At the hybrid DFT (HSE06) level, the complex formed by nitrogen-site fluorine and gallium-site aluminum in hexagonal GaN (charge +1, spin 1/2, about Cs symmetry, nucleus: Ga with 3 N at 1.94 Å, with the most spin) (remark: this charge is never the stable one) shows a ⁶⁹Ga quadrupolar coupling constant C_Q of 36.1 MHz, a nuclear quadrupole coupling asymmetry η of 0.15, a N↑ − N↓ in the atom's Voronoi cell of 0.335 electrons, an integrated s spin density inside the atomic PAW sphere of 0.078 electrons, a net p-electron spin within the atom's projector augmented-wave sphere of 0.125 electrons and a d-orbital spin population in the atom's PAW sphere of 0.005 electrons.